DFT results

| Crystal | Symmetry | Theory | Calculated smallest direct gap [eV] |
|---|---|---|---|
| SnGe3Si12 | Cm | DFT-PBEsol | 0.283 |